WO3 in Pm-3m, +1.5% biaxial strain in the (001) plane, other dimensions held by GGA-PBE → E(ε) − E(0) 11.93 meV/atom, mean in-plane stress σ_∥ (positive = tensile) 8.937 GPa
Fe7Co in Im-3m, +2.4% biaxial strain in the (001) plane by EAM (force field) → E(ε) − E(0) 7.934 meV/atom, mean in-plane stress σ_∥ (positive = tensile) 4.568 GPa